Simulation summary

With DFT-r2SCAN, we obtain for Pd [Im-3m] a density of states within about 0.2 eV of the Fermi energy of 1.247 states/eV per atom and a ⟨v<sub>F</sub>⟩ of 4.835 10⁵ m/s.
Calculations on NaLiAl2Se4 [P4/mmm] (on the lattice of NaLiSc2Se4) with MS2 yield a computed band-gap energy of 0.00 eV.